DFT results

formula & space group & system & functional & remark & result \\
\hline
MoS₆SnW & Cm & +2% strain along [010], no Poisson relaxation & SCAN+rVV10 & - & strain energy 4.677 meV per atom; uniaxial stress (tension positive) 3.804 GPa \\
ordered Sc₀.₅Ga₀.₅N & P2/m & (100) plane strained biaxially by +1.2% & PET-OMAD-S (machine-learned potential) & - & strain energy 3.876 meV per atom; average in-plane normal stress (+ tensile, − compressive) 4.905 GPa \\
hexagonal GaInO₃ & P6₃/mmc & (112̄0) plane strained biaxially by +0.8% & PET-OMat-S (machine-learned potential) & - & strain energy 1.220 meV per atom; average in-plane normal stress (+ tensile, − compressive) 2.020 GPa \\
eta-AuSn₄ & Ccce & +3% strain applied along the [100] axis & PBEsol & doubtful & strain energy 3.899 meV per atom \\